crystal & space group & theory & formation energy per atom [eV/atom] \\
\hline
AlPtY & P-62m, no. 189 & DFT-LDA & -1.16 \\
BiCuTi & P6_3/mmc, no. 194 & GGA-PBEsol & 0.06 \\